| compound | space group | system | functional | remark | electronic density of states near the Fermi level (within about 0.4 eV) [states/eV per atom] |
|---|---|---|---|---|---|
| W4AlSe8 | F-43m | Br_Se defect (4-fold site), 1 out of 16 | DFT-LDA | doubtful: the cells may differ in a second way, such as a distortion that only some of them made, so their differences needn't come from the stated change | 0.425 |
| ordered Hf0.5Zr1.5TaN3 | Cm | - | r2SCAN+rVV10 | - | 0.329 |
| Pd5Au2Cu | I4/mmm | - | r2SCAN+SOC | - | 0.974 |
| Hf3GaC | Cmcm | - | SCAN+rVV10 | - | 0.529 |